DFT results

Q: What does r2SCAN-D4/SMD//B3LYP-D4 give for Si-N hydrolysis in Si(OSiH3)(NH2)2-NHSiH3 (SiON cluster model, aqueous, NH3-assisted) (3 further explicit waters, etchant at 1 mol/L, associative path) (remark: this method missed its lab check; in ωB97M-V/SMD it lies below a neighboring minimum, so is no barrier from that side)?
A: The Gibbs energy of the second transition state relative to the separated reactants (H transfer, 25 °C) is 31.6 kJ/mol, the Gibbs energy of the third transition state relative to the separated reactants (H transfer, 25 °C) is 27.4 kJ/mol and the Gibbs energy of the fifth transition state relative to the separated reactants (H transfer, 25 °C) is 23.6 kJ/mol.